Calculated properties

HfRe2 in P63/mmc, no. 194
functional: GGA-PBEsol
density of states within about 0.4 eV of the Fermi energy: 0.849 states/eV per atom

WC-type NbN, (11-20) surface plane, 5.9 Å thick layer
functional: SevenNet-0 (machine-learned potential)
surface energy γ: 2.14 J/m^2

Pb3S2Se in P-3m1, no. 164, (11-20) surface plane, 4.2 Å thick layer
functional: GGA-PBE
surface energy γ: 0.23 J/m^2

HfTiSiGeO8 in I-4m2
functional: GGA-PBE
orientationally averaged effective hole mass (harmonic average): 2.280 m₀
isotropic shear modulus μ (Hill approximation): 92.17 GPa
VRH Young's modulus: 241.1 GPa
c11: 358.8 GPa
c12: 93.91 GPa
c13: 149.8 GPa

CoNiSi2 in Pmn21, (010) surface, 15.6 Å film
functional: LDA
theoretical E_g: 0.00 eV

ordered Sn0.5Ge0.5O2 in P2, no. 3
functional: GGA-PBE
highest phonon frequency at q = 0 for the cell used in the calculation: 848.1 cm-1

Sc2Al in P63/mmc, no. 194
functional: GGA-PBE
density of states within about 0.2 eV of the Fermi energy: 1.247 states/eV per atom

Al2Ni in P-3m1, (11-20) surface, 9.7 Å film
functional: EAM (force field)
surface energy γ: 1.42 J/m^2

ordered Ge0.5Si0.5O2 in P21, no. 4
functional: SevenNet-l3i5+D3(BJ) (machine-learned potential)
enthalpy of formation: -2.19 eV per atom

GaP in R-3m, no. 166, (11-20) surface plane, 3.9 Å thick layer
functional: PBE+D3(BJ)
surface energy γ: 0.93 J/m^2
expt.: GaP (F-43m): surface energy 0.94 J/m² ((110) face, fracture energy, fracture experiments)

ordered Ge0.25Si0.75 in R3m, no. 160, (11-20) surface plane, film thickness: 7.8 Å, termination: H
functional: HSE06@PBE
theoretical E_g (direct): 1.842 eV

ordered BeBr1.5Cl0.5 in Cm, no. 8
functional: rev-vdW-DF2
volume per atom: 25.1 Å^3/atom